| formula | symmetry | case | theory | remark | energy of formation [eV/atom] |
|---|---|---|---|---|---|
| V2Sn2S3Se5 | P3m1 | spins ferromagnetic | LDA | doubtful: it includes the strain energy of another functional's geometry | -0.51 |
| ordered Pt2CuIn0.5Ga0.5 | #123 | - | GGA-PBEsol | - | -0.36 |
| Ba2CaTaO6 | C2/m | - | BLYP | doubtful: it includes the strain energy of another functional's geometry | -3.09 |
| ordered In2Si0.5Ge0.5S5 | #1 | - | r²SCAN | - | -0.59 |
| Al4As3Sb | I212121 | - | r²SCAN | - | -0.51 |
| BeMg3SeTe3 | #38 | - | HSE | - | -0.96 |
| TiRh4In3 | I4/mmm | - | MACE-MPA-0 (machine-learned potential) | doubtful: it relaxed to a cell whose proportions differ from the given one's by over 8% | -0.55 |
| ordered W0.5Mo0.5P0.5As1.5 | #8 | - | r²SCAN | - | -0.24 |
| ZnAl4As4Se | R3m | - | GGA-PBEsol | - | -0.48 |
| Ca2SrCuO4 | Cmmm | - | r²SCAN | - | -2.21 |
| Sr2SnAs2 | #71 | - | r²SCAN | - | -0.95 |
| HfCrPd6 | #123 | - | WC | doubtful: it includes the strain energy of another functional's geometry | -0.48 |